Simulation summary

With PBE0, we obtain for KSePS (Cc) a theoretical electronic band gap of 3.15 eV.